Computed values

Formula & Space group & Theory & Remark & Result \\
\hline
monoclinic CaLa$_{2}$BSn & C2/m & DFT (r2SCAN) & - & theoretical density 5.132 g cm⁻³; average nearest-neighbor distance 2.842 angstrom; average distance between B and its 6 nearest neighbours 2.625 angstrom \\
orthorhombic Ga$_{2}$AgAsSeS & C222$_{1}$ & DFT-PBEsol & - & theoretical density 5.292 g cm⁻³; average nearest-neighbor distance 2.392 angstrom; unit-cell parameter a 5.555 angstrom; b-axis length 17.67 angstrom; lattice constant c 5.540 angstrom; average distance between Se and its 4 nearest neighbours 2.540 angstrom \\
monoclinic NiMn$_{5}$Pd$_{2}$Pt$_{4}$Fe$_{4}$ & P2/m & DFT-PBEsol & not the ground state & theoretical density 12.16 g cm⁻³; average nearest-neighbor distance 2.615 angstrom; unit-cell parameter a 5.342 angstrom; b-axis length 7.404 angstrom; lattice constant c 5.350 angstrom; conventional unit cell angle β 90.94 degrees \\
tetragonal intermetallic Mo$_{8}$Rh$_{4}$Al$_{3}$Ni & I4/mmm & DFT (r2SCAN) & - & theoretical density 9.391 g cm⁻³; average nearest-neighbor distance 2.692 angstrom; unit-cell parameter a 5.427 angstrom; lattice constant c 15.84 angstrom; average distance between Al and its 12 nearest neighbours 2.759 angstrom; average distance between Ni and its 12 nearest neighbours 2.743 angstrom \\
Ba7SrS8 & P-6m2 & hybrid DFT (HSE06) & - & theoretical density 4.270 g cm⁻³; average nearest-neighbor distance 3.148 angstrom; unit-cell parameter a 8.734 angstrom; lattice constant c 7.684 angstrom; average distance between Ba and its 6 nearest neighbours 3.177 angstrom; average distance between Sr and its 6 nearest neighbours 3.119 angstrom \\
Y2Pt2GaSn2 & P1 & DFT (r2SCAN) & - & theoretical density 9.803 g cm⁻³; average nearest-neighbor distance 2.753 angstrom; average distance between Ga and its 6 nearest neighbours 2.786 angstrom; average distance between Sn and its 6 nearest neighbours 2.869 angstrom \\
rhombohedral Sc$_{2}$AsPO$_{6}$ & R3m & hybrid DFT (HSE06) & - & theoretical density 3.351 g cm⁻³; average nearest-neighbor distance 1.781 angstrom; unit-cell parameter a 5.694 angstrom; lattice constant c 15.45 angstrom; average distance between As and its 3 nearest neighbours 1.796 angstrom; average distance between P and its 3 nearest neighbours 1.642 angstrom \\
monoclinic NiC$_{2}$N$_{2}$SeS & Cm & r2SCAN+rVV10 & - & theoretical density 3.209 g cm⁻³; average nearest-neighbor distance 1.434 angstrom; unit-cell parameter a 10.51 angstrom; b-axis length 3.685 angstrom; lattice constant c 6.076 angstrom; conventional unit cell angle β 102.7 degrees \\
hexagonal magnesium zinc selenide (MgZn$_{5}$Se$_{6}$) & P$\bar{6}$2m & DFT (r2SCAN) & - & theoretical density 4.936 g cm⁻³; average nearest-neighbor distance 2.422 angstrom; unit-cell parameter a 7.303 angstrom; lattice constant c 6.010 angstrom; average distance between Zn and its 5 nearest neighbours 2.653 angstrom \\
orthorhombic intermetallic IrNi$_{3}$Pd$_{2}$ & Amm2 & DFT (r2SCAN) & - & theoretical density 12.36 g cm⁻³; average nearest-neighbor distance 2.541 angstrom; unit-cell parameter a 4.371 angstrom; b-axis length 2.649 angstrom; lattice constant c 13.49 angstrom; average distance between Ni and its 12 nearest neighbours 2.634 angstrom \\
hexagonal ordered Cs$_{0.5}$K$_{0.5}$S & P$\bar{6}$2m & DFT (r2SCAN) & - & theoretical density 2.737 g cm⁻³; average nearest-neighbor distance 2.723 angstrom; unit-cell parameter a 8.761 angstrom; lattice constant c 6.465 angstrom; average distance between K and its 6 nearest neighbours 3.299 angstrom; average distance between Cs and its 6 nearest neighbours 3.490 angstrom \\
tetragonal BiY$_{2}$PS$_{2}$ & P$\bar{4}$m2 & DFT (r2SCAN) & - & theoretical density 5.994 g cm⁻³; average nearest-neighbor distance 2.791 angstrom; average distance between Bi and its 4 nearest neighbours 2.781 angstrom; average distance between P and its 4 nearest neighbours 2.781 angstrom \\
orthorhombic intermetallic FeNi$_{5}$Pt & Imm2 & DFT-PBEsol & - & theoretical density 11.44 g cm⁻³; average nearest-neighbor distance 2.435 angstrom; unit-cell parameter a 2.555 angstrom; b-axis length 3.493 angstrom; lattice constant c 17.71 angstrom; average distance between Ni and its 12 nearest neighbours 2.500 angstrom \\
Cd$_5$Zn$_3$Cs$_2$P$_2$As$_4$ & Fmm2, #42 & DFT (r2SCAN) & - & theoretical density 5.585 g cm⁻³; average nearest-neighbor distance 2.749 angstrom; unit-cell parameter a 8.679 angstrom; b-axis length 8.812 angstrom; lattice constant c 21.55 angstrom; average distance between Zn and its 4 nearest neighbours 2.654 angstrom \\
monoclinic HfTeSCl$_{2}$ & Cm & r2SCAN+D3(BJ) & - & theoretical density 5.337 g cm⁻³; average nearest-neighbor distance 2.483 angstrom; unit-cell parameter a 6.416 angstrom; b-axis length 12.23 angstrom; lattice constant c 6.875 angstrom; conventional unit cell angle β 109.3 degrees \\
triclinic Sr$_{4}$Ba$_{2}$Te$_{5}$S & P$\bar{1}$ & hybrid DFT (HSE06) & - & theoretical density 4.734 g cm⁻³; average nearest-neighbor distance 3.249 angstrom; unit-cell parameter a 8.219 angstrom; b-axis length 8.219 angstrom; lattice constant c 8.238 angstrom; average distance between S and its 6 nearest neighbours 3.216 angstrom \\